Ba2CdAsP (space group Ima2); GGA-PBEsol; energy of mixing from Ba2CdAs2 and Ba2CdP2 in the Ibam structure 1.942 meV/atom
monoclinic Cu$_4$Y$_3$Si$_2$ (space group C2/m), neutral yttrium vacancy (VY) (site 2 of 2), 27-atom supercell, elemental reference states; PET-OMat-S (machine-learned potential); formation energy 3.79 eV
Nb5Se4 (space group I4/m), (001) surface, 3.4 Å film; GGA-PBEsol; surface energy 1.55 J/m2
Co4InSe8 (space group I-4m2), Te substituting for Se (3-fold site), 1 in 16; PET-OMAD-S (machine-learned potential); substitution energy 0.28 eV
hexagonal SnMn$_3$Ge$_2$ (space group P6/mmm), substitutional cadmium impurity at the tin site (CdSn), substituted fraction x = 1/6; r²SCAN; density of states within about 0.4 eV of the Fermi level 0.511 states/eV per atom; spin polarisation near the Fermi level -27.53 %; net spin moment of the cell 41.45 μB; largest spin moment on one atom 2.700 μB
monoclinic Sn$_2$Au$_3$Pd$_2$ (space group C2/m), (010) face, 8.7 Å thick film; HSE12s; theoretical band gap 0.00 eV
orthorhombic In$_7$P$_6$As (space group Imm2), substitutional sulfur impurity at the phosphorus site (SP) (site 3 of 3), substituted fraction x = 1/12; AM05 (remark: doubtful: it includes the strain energy of another functional's geometry); substitution energy 0.13 eV
Ni3Ge (space group I4/mmm), (100) surface, 3.6 Å film; HISS (remark: doubtful: it includes the strain energy of another functional's geometry); surface energy 2.02 J/m2